Calculated properties

HSE06+D3 gives double perovskite Sr$_{2}$YTaO$_{6}$ (remark: of the electrons alone, at long wavelengths) an index of refraction of 1.96 and a birefringence δ of 0.00981.